Calculated properties

1. am-InGaZnO4, O atom (neighbours Ga at 1.84 Å (which has 4 O), Ga at 1.89 Å (3 O), Zn at 1.92 Å (5 O); 2.82 Å from the defect) at an O vacancy (charge +1; the missing O was bonded to 1 In and 3 Ga; nearest metals Ga at 2.0 Å, Ga at 2.3 Å, Ga at 2.4 Å, In at 2.5 Å and Ga at 3.7 Å): HSE06 on r²SCAN geometries (remark: a learned potential made the glass; it may ionize in a larger cell; this form is never the stable one in HSE06) site-projected s spin magnetisation (PAW sphere) 0.007 electrons, p-projected spin density integrated over the atomic PAW sphere 0.036 electrons